Calculated properties

Crystal & Space group & Functional & Remark & Result \\
\hline
orthorhombic Sr5Si2P6 & Pbam & r2SCAN+rVV10 & - & average volume of strontium atoms by Bader partitioning 19.0 Å3; average volume of silicon atoms by Bader partitioning 12.3 Å3; average volume of phosphorus atoms by Bader partitioning 33.6 Å3 \\
trigonal lanthanum rhodium oxide (LaRh2O6) & P-31m & r²SCAN & - & n-type DOS effective mass 8.8 m_e; effective conduction band density of states (300 K) 6.5e+20 cm⁻³; spacing of the two lowest conduction bands in the spin channel of the CBM 0.11 eV; effective mass (holes) 1.9 m_e; density-of-states mass m_d* for holes 6.1 m_e; effective density of states for holes at T = 300 K 3.8e+20 cm⁻³ \\
rhombohedral Ba-Sr-In compound Ba4SrIn2 & R-3m & r²SCAN & - & magnetization M 0.09 Bohr magnetons per atom \\
Hf2CAs & R3m & r²SCAN & - & atomic volume 15.9 Å^3/atom \\
orthorhombic Gd-Cu-Tl compound Gd2Cu2Tl & Cmmm & r²SCAN & - & density of states at the Fermi level with spin-orbit coupling 0.68 per eV per atom \\
Y3InN & P63/mmc & r²SCAN & - & color coordinate L* 72; CIE a* 2; CIELAB b* (+ yellow, − blue) 4; C*_ab 4 \\
orthorhombic Ba-Zn-Sn compound Ba2Zn2Sn3 & Cmcm & r²SCAN & - & N(E_F) 0.36 per eV per atom \\
rock-salt TbSe & Fm-3m & r²SCAN & - & shortest Tb–Se bond length 2.88 Å \\
orthorhombic ordered Hg0.5Cd0.5S & Pnma & r2SCAN+rVV10 & - & b-axis hole mass m_h,b 0.29 m_e; m_h* along c 1.4 m_e; m_h* along a 4.9 m_e \\
trigonal Rh-In compound Rh2In3 & P-3m1 & r²SCAN & - & color coordinate L* 76; CIE a* 6; CIELAB b* (+ yellow, − blue) 12; C*_ab 13 \\
rhombohedral manganese chromium fluoride (Mn4CrF10) & R-3m & r2SCAN+U & - & average volume of manganese atoms by Bader partitioning 9.9 Å3; average volume of chromium atoms by Bader partitioning 9.8 Å3; average volume of fluorine atoms by Bader partitioning 12.4 Å3 \\
orthorhombic Cu-Ag compound Cu4Ag & Pmmn & r²SCAN & - & computed E_g 0.00 eV \\
orthorhombic Cs3AsSe4 & Pnma & r2SCAN+rVV10 & - & distance to the convex hull 0.0 meV/atom; cohesive energy 3.06 eV atom⁻¹; theoretical density 4.36 g/cc \\
orthorhombic cobalt scandium iridium oxide (CoSc2IrO8) & Cmmm & r2SCAN+U & - & optical dielectric constant (real part, 633 nm) 2.8; imaginary part of the dielectric function at 633 nm 9.8 \\
orthorhombic InEu2SbO7 & Imma & HSE06 & - & computed E_g 2.62 eV \\
tetragonal Fe-Ni compound Fe4Ni5 & I4/mmm & r²SCAN & - & bare plasma frequency ω_pl 6.27 eV; rms electron group velocity at E_F 4.06 ×10⁵ m/s; electrical resistivity times electron MFP 9.17 ×10⁻¹⁶ Ω m²; min. plasma freq. 6.25 eV; ω_p,max 6.31 eV; resistivity scaling figure of merit ρλ for the best axis 7.19 ×10⁻¹⁶ Ω m² \\
triclinic C9H6N3O7Tb & P-1 & HSE06 & 4f levels left out & computed E_g 3.25 eV \\
monoclinic Mn2Sc2GeSiC & Cm & r²SCAN & - & site-resolved magnetic moment (Ge) -0.03 μ_B; site-resolved magnetic moment (Si) 0.03 μ_B \\
NiRhCuIn & F-43m & r²SCAN & - & interband contribution to ε_2 at 3 eV 8.9; interband contribution to ε_2 at 5 eV 5.6 \\
orthorhombic ZnCsSbTe3 & Cmcm & r2SCAN+rVV10 & - & shortest Zn–Te bond length 2.64 Å; shortest Sb–Te bond length 3.02 Å; shortest Cs–Te bond length 3.84 Å \\
monoclinic MnMgGe2O6 & C2/c & r2SCAN+U shifted to the HSE06 gap & - & refractive index extrapolated to infinite wavelength 1.81; high-frequency relative permittivity 3.27; real refractive index (589 nm) 1.84; birefringence in the long-wavelength limit 0.026; birefringence Δn at 589 nm 0.027; Abbe number V_d 38 \\
AgAuCl6 & C2/m & r2SCAN+rVV10 & - & in-plane effective electron mass m*_e,∥ 0.44 m_e; n-type DOS effective mass 3.0 m_e; effective conduction band density of states (300 K) 1.3e+20 cm⁻³; ΔE to next CB 0.29 eV; effective mass (holes) 1.7 m_e; in-plane hole effective mass 1.2 m_e \\
tetragonal strontium manganese fluoride (Sr2MnF6) & P42/mnm & r2SCAN+U & - & mean Mn spin magnetic moment including the spin polarization it induces 5 μ_B \\
LaMg2Zn2 & I4/mmm & r²SCAN & - & distance between nearest zinc atoms 2.49 Å; shortest Mg–Zn bond length 2.80 Å; shortest La–Zn bond length 3.34 Å \\